Calculated properties

Calculations on IrBr2 → IrBr + Br (gas phase) with CCSD(T)//ωB97X-D3(BJ) (remark: not checked against measurements; includes a large, rough spin-orbit shift) yield a bond dissociation energy at 0 K of 3.41 eV.
With RPBE, we obtain for W at the Ru(0001)/Si-terminated 3C-SiC(111) coincidence interface (one solute atom per 0.76 nm², with SiC strained 1.4% and 1.4% to fit a 4:3 surface-cell match at 30° rotation) (remark: the same calculation in r2SCAN missed its lab check; an idealized interface, with no sites tried inside the SiC) a Rice-Wang change in the work of separation per solute atom (negative if embrittling) (solute on the Ru fracture surface) of -0.05 eV.
Calculations on the reaction Ir(CO)* → Ir* + CO* on Ir(111) precovered with 5.8 CO per nm² (slab cell with a surface area of 1.03 nm²) with harmonic transition-state theory on optB88-vdW//rev-vdW-DF2 (remark: the same calculation in rev-vdW-DF2 missed its lab check on clean surfaces' barriers; may be too fast, as any rise to the separated fragments isn't counted) yield a log10 of the forward rate constant in s⁻¹ (200 °C) of 3.1, a log10 of the forward rate constant in s⁻¹ (300 °C) of 4.7 and a log10 of the forward rate constant in s⁻¹ (400 °C) of 5.8.
Calculations on ZnO in the flat-layer P6_3/mmc-type hexagonal structure (planarity imposed), 33.3% of cation sites occupied by Mg (epitaxially strained to the (0001) plane of the wurtzite phase at -1% biaxial strain, single Zn32Mg16O48 SQS) with r²SCAN+rVV10 (remark: not checked against measurements) yield a lattice constant a of 3.206 Å and a lattice constant c of 4.649 Å.
Calculations on an N atom (in C8H24N4Ta; bonded to 2 C and Ta; N-C 1.44 to 1.46 Å, N-Ta 2.05 Å) of reacted Ta(NMe2)5 (split into C8H24N4Ta (on Ru) and C2H6N (on Ru)) on clean Ru(0001) surface (coverage 0.99 × 10¹⁴ cm⁻²) with PBEsol ΔSCF on r²SCAN+rVV10 geometries (remark: its lab check passed, but had no case like this; other products may be lower) yield a core-level N 1s binding energy (from the Fermi level, calibrated to one measured line) of 398.17 eV.
With r²SCAN on r²SCAN+rVV10 geometries, we obtain for wurtzite GaN with Nb replacing Ga at the 180° domain wall on (21-30) (stepped IDB* (a kink each 2½ cells), propagating through movement of those kinks, net defect charge +2, one defect in each 87 Å² of wall) (remark: not checked against measurements; uncorrected for its images' field, which can attract the wall) a barrier for the wall to step through the defect (easier direction) of 0.704 eV, a barrier for the wall to step through the defect (harder direction) of 0.708 eV, a highest overall climb for the wall to pass the defect (easier direction) of 1.333 eV and a highest overall climb for the wall to pass the defect (harder direction) of 1.333 eV.
Calculations on CH3N/Mo5Si3(110) (Si-terminated) with r²SCAN+rVV10//rev-vdW-DF2 (remark: the same calculation in rev-vdW-DF2 missed its lab check) yield a formation energy (against CH4(g), NH3(g) and H2(g)) of -0.10 eV.
With transition-state theory on ωB97M-V//r²SCAN+rVV10, we obtain for the reaction N-H* + HfCp(NMe2)3 → N-Hf(C5H5)(NMe2)2* + HNMe2 (HfCp(NMe2)3 = (cyclopentadienyl)tris(dimethylamido)hafnium) at a full inhibitor layer of acetylacetone (enol) (bound by Hacac + NH2* → C5H7O2* + NH3; 3.4 per nm²), less one molecule per cell, on amorphous Si3N4 with 4.3×10¹⁴ cm⁻² NH2 and 4.3×10¹⁴ cm⁻² NH (1.16 nm² slab cell, gas phase at 10 Pa) (remark: not checked against measurements; from a constrained structure, not a true saddle; its edge-sharing tetrahedra may be unusually reactive; one patch of a glass that a learned potential made; the slab has a lower form; with estimated vibrations) a Arrhenius activation energy of the reaction from the adsorbed state (250 °C) of 2.01 eV, a log10 of the rate constant of the reaction from the adsorbed state in s⁻¹ (250 °C) of -8.3 and a log10 of the reaction probability per collision (250 °C) of -18.4.
Calculations on an isolated pair of neutral Al and Cd atoms (lowest electronic state found, positive if the Cd end is positive) with scalar-relativistic r²SCAN yield a dipole moment (1.1 Å apart) of -0.04 D, a dipole moment (1.2 Å apart) of -0.04 D, a dipole moment (1.3 Å apart) of -0.01 D, a dipole moment (1.4 Å apart) of 0.05 D, a dipole moment (1.5 Å apart) of 0.15 D and a dipole moment (1.6 Å apart) of 0.19 D.
Calculations on Ce in place of Hf at the 180° domain wall on (100) in polar orthorhombic (Pca21) HfO2 (with the tetragonal pattern kept and the polar layers in register, charge 0, defect at (0, 0, 0) of the non-polar parent's cell, one defect per 51 Å² of wall) with r²SCAN on r²SCAN+rVV10 geometries (remark: not checked against measurements) yield a size of its energy difference between the two domains of 0.005 eV.
Calculations on the reaction Mo(CO)5* + H2 → Mo(CO)4(H2)* + CO on Si(100)-(2×1), with one H on each dimer atom, carrying the product of Mo(CO)6 → Mo(CO)5* + CO (1.18 nm² cell, gas at 10 Pa) with transition-state theory on rev-vdW-DF2//r²SCAN+rVV10 (remark: not checked against measurements; a lower path may exist; the ligand could probably leave far faster unaided) yield a Arrhenius activation energy of the reaction from the adsorbed state (250 °C) of 1.56 eV, a log10 of the rate constant of the reaction from the adsorbed state in s⁻¹ (250 °C) of -2.9, a log10 of the reverse rate constant in s⁻¹ (250 °C) of 8.2 and a log10 of the reaction probability per collision (250 °C) of -15.1.
Calculations on the reaction MoF5(g) + 13/2 SiH2I2(g) → MoSi2(s) + 5/4 SiF4(g) + 13/4 SiI4(g) + 13/2 H2(g) with RPBE//rev-vdW-DF2 (remark: this method missed its lab check, putting depositions too far uphill) yield an electronic reaction energy of -6.09 eV, a reaction free energy with each gas at 1 bar (200 °C) of -7.07 eV, a reaction free energy with each gas at 1 bar (300 °C) of -7.24 eV and a reaction free energy with each gas at 1 bar (400 °C) of -7.42 eV.
Calculations on atomic Cl adsorbed on Ge(111), with one H on each top Ge atom (coverage of 0.80 × 10¹⁴ cm⁻²) with r²SCAN+rVV10 (remark: at best metastable, as a reacted form is lower in r2SCAN+rVV10; a bond of the surface opens) yield a net Bader charge on the adsorbate of -0.58 e, a vacuum level shift on adsorption of 0.30 eV and a magnitude of the adsorbate's Hirshfeld spin moment of 0.04 μB.
With DFT-PBEsol, we obtain for interstitial O at the (112)[1-10] symmetric tilt grain boundary in C11b WSi2 (one solute atom per 0.82 nm²) (remark: not checked against measurements) a segregation energy from an interstitial site in bulk WSi2 (negative if bound) (most stable site) of -1.86 eV.
With PBE0-D3(BJ)//ωB97X-D3(BJ), we obtain for gaseous SbH2(SiH3) (name: dihydrido(silyl)antimony) (remark: not checked against measurements; the ion is at best metastable) an adiabatic electron affinity of -0.02 eV and an anion vertical detachment energy of 0.92 eV.
Calculations on complex of Ti_W and a nearby H adatom in unsupported monolayer 2H-WSe2 with r²SCAN+rVV10 (remark: depends on the cell's size; the same atoms are lower as another defect; such values missed their lab check) yield a transition level above valence band (+1/0) of -0.21 eV, a transition level below conduction band (+1/0) of 1.91 eV and a transition level relative to the vacuum level (+1/0) of -5.56 eV.
With DD-RSH-CAM, we obtain for interstitial Mn in monoclinic hafnia a distance from the Mn atom to its nearest neighbour, O (charge +4) of 1.80 Å, a distance from the Mn atom to its nearest neighbour, O (charge +3) of 1.83 Å, a distance from the Mn atom to its nearest neighbour, O (charge +2) of 1.89 Å, a distance from the Mn atom to its nearest neighbour, O (charge +1) of 2.03 Å, a distance from the Mn atom to its nearest neighbour, O (charge 0) of 2.05 Å and a distance from the Mn atom to its nearest neighbour, O (charge -1) of 2.06 Å.
With DFT-HSE06, we obtain for chlorine substituting for oxygen in amorphous indium gallium zinc oxide (In:Ga:Zn = 10:1:1) (originally four-coordinate O site, 1.97 Å to Zn, 2.13 Å to In, 2.15 Å to Ga, 2.21 Å to In, Fermi level at the bottom of the conduction band, ½Cl2 and ½O2 as references) (remark: a learned potential made the glass; not checked against measurements; one site in one model) a formation energy (charge +1) of 1.01 eV.
With DFT (LDA), we obtain for wurtzite AlN co-doped with Mg (25% of cation sites) and Ta (12.5% of cation sites) ((0001) film, in-plane biaxial strain +1%, a single quasi-random Al30Mg12Ta6N48 configuration) (remark: the same calculation in r2SCAN+rVV10 missed its lab check) an optical permittivity perpendicular to c of 5.14 and an optical permittivity along c of 5.60.
Calculations on a N-on-O substitution in cubic yttria (charge 0, spin 1/2, about C1 symmetry, nucleus: Y with 5 O at 2.22 to 2.33 Å and 1 N at 2.42 Å, 2.42 Å from the atom with the most spin) with DFT-HSE06 yield a net spin on the atom (in its Voronoi cell) of 0.038 electrons, a net s spin on the atom (in its PAW sphere) of 0.004 electrons, a net p spin on the atom (in its PAW sphere) of 0.038 electrons, a net d spin on the atom (in its PAW sphere) of 0.031 electrons and a net f spin on the atom (in its PAW sphere) of 0.009 electrons.
Calculations on wurtzite-type Al0.75Sc0.25N containing Ge at 6.25% of cation sites and charge-balancing cation vacancies at 2.08% of cation sites (fully relaxed, single Al32Sc12Ge3N48 SQS) with DFT (LDA) yield a longitudinal sound speed along c at open circuit of 8.74 km/s.
Calculations on interstitial Mo in C (carbon) [Fd-3m, cubic] (dopant-favourable growth limit, μ_Mo − μ_Mo(elemental) = -0.43 eV) with r²SCAN with HSE06 band edges (remark: a lower state may be missing; not converged with the cell's size; an unsure finite-size correction; not checked against measurements) yield a formation energy with Fermi level at valence band top (charge +2) of 19.03 eV.
Calculations on the gas-phase dissociation Mo(CO)3(NH3) → Mo(CO)2(NH3) + CO with B2GP-PLYP-D3(BJ)//ωB97X-D3(BJ) (remark: not checked against measurements; a ground state's spin is unsure) yield a bond dissociation energy at 0 K of 2.69 eV.
Calculations on the pre-reaction complex of the gas-phase protolysis ScBr3 + CH3OH → Sc(CH3O)Br2 + HBr (calculated as a singlet) with PBE0-D3(BJ)//ωB97X-D3(BJ) (remark: not checked against measurements) yield an enthalpy at 298 K relative to the separated reactants of -135.9 kJ/mol.
Calculations on an O atom (bonded to 3 In and 1 Zn; 3.85 Å from the defect) at an O vacancy holding one H (charge -1; as H on metal; the missing O was bonded to 1 In and 2 Ga; nearest metals Zn at 1.7 Å, In at 1.8 Å, In at 2.3 Å, In at 2.4 Å and Ga at 3.5 Å) in amorphous In-Ga-Zn oxide (In:Ga:Zn = 4:1:1) with DFT-r2SCAN (remark: not checked against measurements; a learned potential made the glass; metals trap two of the electrons, and in HSE06 such forms are almost never as stable as charge +1; without the cell's charged background, about 0.2 eV higher per unit of positive charge; with the core hole its sign may differ) yield an initial-state O 1s binding-energy shift (relative to its element's mean in the defect-free film) of 0.07 eV and an initial-state O 1s binding-energy shift (relative to the same atom without the defect) of -0.12 eV.
Calculations on a free-standing 0.23 nm thick (112) film of Al3Ti (titanium trialuminide) [I4/mmm, tetragonal] (D022 structure, 1 atomic layer, 300 K, current along [11-1]) with RPBE on rescaled r²SCAN geometries (remark: not checked against measurements) yield a ballistic conductance per width (Fermi level shifted by -0.2 eV) of 3.45 G₀/nm, a ballistic conductance per width (Fermi level shifted by -0.1 eV) of 3.10 G₀/nm, a ballistic conductance per width (Fermi level shifted by +0.1 eV) of 2.60 G₀/nm and a ballistic conductance per width (Fermi level shifted by +0.2 eV) of 2.71 G₀/nm.
Calculations on the reaction Al(C2H5)F2* → AlF2* + C2H5* on Al/Co-terminated CoAl(110) with optB88-vdW//rev-vdW-DF2 (remark: this method puts whole depositions too far uphill) yield a reaction energy (each species adsorbed separately) of -0.03 eV.
With DFT-r2SCAN, we obtain for an O atom (bonded to 2 In, 1 Ga and 1 Zn; 2.84 Å from the defect) at an O vacancy holding one H (charge -1; as H on metal; the missing O was bonded to 3 In and 1 Zn; nearest metals In at 2.1 Å, Zn at 2.3 Å, In at 2.5 Å, In at 2.8 Å and Ga at 3.0 Å) in amorphous InGaZnO4 (remark: such values missed their lab check; a learned potential made the glass; it may ionize in a larger cell; metals trap two of the electrons, and in HSE06 such forms are almost never as stable as charge +1; includes a lasting rearrangement of the glass) a quadrupole coupling C_Q of ¹⁷O of 2.19 MHz and a field-gradient asymmetry η of 0.20.
Calculations on Si–Si bond cleavage in the silicon cluster model SiH3-SiH3 by NH3 in water (3 extra explicit H2O, [etchant] = 1 M, direct route, no adduct) with ωB97M-V/C-PCM//B3LYP-D4 (remark: this method missed its lab check) yield a Gibbs energy of the reactant complex relative to the separated reactants (25 °C) of 33.9 kJ/mol, a Gibbs energy of the intermediate relative to the separated reactants (with the bond broken and a new group on the center, 25 °C) of 130.8 kJ/mol, a Gibbs energy of the second transition state relative to the separated reactants (2 H transfers, 25 °C) of 143.3 kJ/mol and a Gibbs energy of the product complex relative to the separated reactants (25 °C) of -36.7 kJ/mol.
Calculations on the reactant complex of the gas-phase insertion WOF4 + SiH2 → WO(SiH2F)F3 (singlet) with PBE0-D3(BJ)//ωB97X-D3(BJ) (remark: not checked against measurements) yield an enthalpy at 298 K relative to the separated reactants of -41.5 kJ/mol.
Calculations on the Ar + Ta system (two neutral atoms in free space) (lowest electronic state found, relative to the separated-atom limit) with scalar-relativistic r²SCAN (remark: not checked against measurements) yield an interaction energy (0.3 Å apart) of 7625.2 eV, an interaction energy (0.35 Å apart) of 5090.8 eV, an interaction energy (0.4 Å apart) of 3516.0 eV, an interaction energy (0.45 Å apart) of 2469.2 eV, an interaction energy (0.5 Å apart) of 1767.1 eV and an interaction energy (0.6 Å apart) of 970.3 eV.
Calculations on the gas-phase reaction BMe2F → BMeF + Me with PBE0-D3(BJ) yield a B-C distance to the leaving ligand in the reactant of 1.562 Å, a total Wiberg-Mayer bond order to the leaving ligand of 1.01, a relaxed force constant of the bond that breaks of 379 N/m, a Bader charge on the leaving ligand in the reactant of -0.66 e and an electronic dissociation energy to unrelaxed fragments of 491 kJ/mol.